Simulation summary

| Formula | Space group | Method | Atomic volume [Å3/atom] |
|---|---|---|---|
| LiNb2O5 | Cmcm | r2SCAN | 12.5 |